Computed values

1. vacancy-compensated P21/c ZrO₂ with 12.5 cation% Al and 3.12% of the O sites empty (dopants filling adjacent cation layers in sequence, layer normal along c of the polar phase), stress-free, Zr28Al4O62 cell: r2SCAN+rVV10 (remark: not checked against measurements; the polar phase is strongly distorted; the monoclinic phase is strongly distorted) energy relative to the polar Pca21 phase -14.5 meV per formula unit
2. reaction Cu(hfac)(vtms)(g) + 1/2 CH3CH(CH3)OH(g) → Cu(s) + Hhfac(g) + vtms(g) + 1/2 CH3C(CH3)O(g), Hhfac: hexafluoroacetylacetone (enol), hfac: hexafluoroacetylacetonate, vtms: vinyltrimethylsilane, SiC5H12: r2SCAN+rVV10//rev-vdW-DF2 (remark: this method missed its lab check, putting depositions too far uphill) electronic reaction energy 0.43 eV, reaction free energy with each gas at 1 bar (200 °C) -0.55 eV, reaction free energy with each gas at 1 bar (300 °C) -0.74 eV, reaction free energy with each gas at 1 bar (400 °C) -0.92 eV
3. adsorbate-free CoSi₂(111) cut to expose an intact Si-Co-Si sandwich layer, surface Si atom (bonded to 3 Co and 3 Si, and to Cl and Mo of the adsorbate; 0.1 Å below the adsorbate-free surface's top heavy atom) beside intact adsorbed MoOCl4, coverage 0.91 per nm²: RPBE ΔSCF on r2SCAN+rVV10 geometries (remark: its lab check passed, but had no case like this; partly dissociated, with a bond stretched by over 18%; at best metastable, as a reacted form is lower) core-level Si 2p3/2 binding energy (from the Fermi level, calibrated to one measured line) 99.41 eV, core-level Si 2p3/2 binding-energy shift (relative to the substrate's own line) -0.09 eV
4. WF₆ on wurtzite ZnO(0001) fluorinated with 5.6 nm⁻² bridging F, coverage 0.92 per nm², reacted: split into WF5 (on O and Zn) and F (on Zn), 1 W-F bond opened: RPBE-D3//r2SCAN+rVV10 (remark: not checked against measurements; the slab has an unscreened polarization field; other products may be lower) reactive adsorption energy from the gas (negative if exothermic) -1.31 eV
5. cubic Mo₃Al (Pm3̄n), Cu diffusion via vacancies, on Mo's site, paired with a vacancy of Mo: optB86b-vdW on r2SCAN geometries (remark: not checked against measurements; an upper bound; activation energies built on it missed their lab check) migration barrier (along [010]) 3.05 eV, upper bound on the migration barrier (in all three dimensions) 3.19 eV, top of the highest hop in which the guest moves (above the lowest guest-vacancy pair) 1.70 eV
6. aqueous Ge-Si scission with OH⁻ as the etching species (Ge(SiH₃)(OH)₂-SiH₃ cluster for SiGe), 2 further explicit waters, etchant at 1 mol/L, associative path: ωB97M-V/SMD//B3LYP-D4 (remark: this method missed its lab check) Gibbs energy of the reactant complex relative to the separated reactants (25 °C) 6.5 kJ/mol, Gibbs energy of the first transition state relative to the separated reactants (Ge-O forms and H transfer, 25 °C) 17.4 kJ/mol, Gibbs energy of the first intermediate relative to the separated reactants (adduct, 25 °C) 13.7 kJ/mol, Gibbs energy of the second transition state relative to the separated reactants (Ge-Si breaks, 25 °C) 56.6 kJ/mol, Gibbs energy of the second intermediate relative to the separated reactants (with the bond broken and a new group on the center, 25 °C) 52.2 kJ/mol, Gibbs energy of the third transition state relative to the separated reactants (H transfer, 25 °C) 64.2 kJ/mol
7. hexagonal WC (tungsten carbide) (P6̄m2), WC-type structure, in shear on (0001) along [2-1-10], other stresses relaxed: r²SCAN stiffness of the softest long-wavelength acoustic wave (at 14% shear strain) 143.5 GPa
8. Hf(CH₃O) on Hf/N-terminated HfN(100): rev-vdW-DF2 (remark: this method missed its lab check) formation energy (against Hf(s), CH4(g), H2O(g) and H2(g)) 0.72 eV